DFT results

r2SCAN+SOC gives a neutral La vacancy (next to 2 Po and 4 Te) in La4PoTe3 in Pm-3m (32-atom cell) a N(E) within ~0.4 eV of EF of 0.649 states/eV per atom.
DFT-PBEsol gives a neutral Co-on-Fe antisite defect in Co4FeMn3 in P4/mmm (32-atom cell) a N(E) within ~0.4 eV of EF of 0.882 states/eV per atom, a spin polarization near the Fermi level of 38.83 %, a total magnetic moment per cell of 66.42 Bohr magnetons and a largest on-site spin moment of 2.818 Bohr magnetons.
HSE12s predicts that La2Ag2Al3 in C2/m has a N(E) within ~0.4 eV of EF of 0.533 states/eV per atom.
DFT (LDA) predicts that BiMoO4 in Pnc2 has a N(E) within ~0.4 eV of EF of 0.417 states/eV per atom, a spin polarization near the Fermi level of 17.74 % and a largest on-site spin moment of 0.705 Bohr magnetons.
DFT-r2SCAN predicts that GaCo2Fe3 in C2/m has a N(E) within ~0.4 eV of EF of 0.580 states/eV per atom, a spin polarization near the Fermi level of -50.59 % and a largest on-site spin moment of 2.881 Bohr magnetons.
DFT-PBEsol predicts that As on the Ge site (site 4 of 4) in Ge4C in P-1 (1 in 24) has a N(E) within ~0.4 eV of EF of 0.126 states/eV per atom.
DFT-PBEsol gives Mn on the Nb site (site 2 of 2) in Nb3Al4C6 in R-3m (1 in 12) a N(E) within ~0.4 eV of EF of 0.262 states/eV per atom, a spin polarization near the Fermi level of 2.09 %, a total magnetic moment per cell of 2.599 Bohr magnetons and a largest on-site spin moment of 2.480 Bohr magnetons.
HSE03 gives a neutral Ti-on-Ir antisite in Ti2CrIr in P4/mmm (32-atom cell) (remark: doubtful: the average over energy may be far from the value at the Fermi level itself, and can even change the other way) a N(E) within ~0.4 eV of EF of 0.735 states/eV per atom.
DFT (LDA) gives Mo5VTi2 in I4/mmm a N(E) within ~0.4 eV of EF of 1.037 states/eV per atom.
DFT-r2SCAN predicts that Ru2BaAsP in I4mm has a N(E) within ~0.4 eV of EF of 0.349 states/eV per atom.
DFT-r2SCAN predicts that Pb on the Ga site (next to 8 Ga and 4 Mn) in Ga3Mn2 in P4/m (1 in 18) has a N(E) within ~0.4 eV of EF of 0.483 states/eV per atom, a spin polarization near the Fermi level of -16.23 %, a total magnetic moment per cell of 40.11 Bohr magnetons and a largest on-site spin moment of 3.669 Bohr magnetons.
DFT-HSE06 gives InAgSr6 in C2/m a N(E) within ~0.4 eV of EF of 0.800 states/eV per atom.
DFT-HSE06 predicts that Ag on the Cu site (12-fold site) in Cu4Hf3Si2 in P-62m (1 in 12) has a N(E) within ~0.4 eV of EF of 0.262 states/eV per atom.
DFT-r2SCAN gives a neutral U vacancy in USb in Fm-3m (32-atom cell) a N(E) within ~0.4 eV of EF of 1.167 states/eV per atom, a spin polarization near the Fermi level of 79.02 % and a largest on-site spin moment of 2.522 Bohr magnetons.
DFT-PBEsol predicts that Sn3AlV12 in Fm-3 has a N(E) within ~0.4 eV of EF of 1.293 states/eV per atom, a G_VRH of 27.54 GPa, a modulus of elasticity (Hill average) of 78.41 GPa, a max. Γ phonon freq. (computed cell) of 389.6 cm⁻¹, a ΔH_mix relative to V3Sn (Pm-3n) and V3Al (Pm-3n) of -10.12 meV per atom and a polycrystalline Poisson's ratio ν (Hill average) of 0.424.
TM gives Au2In3P5 in C2/m a N(E) within ~0.4 eV of EF of 0.447 states/eV per atom.